Computed values

formula, symmetry, method, bulk modulus K [GPa]
Np₂PON, P3m1, r²SCAN, 138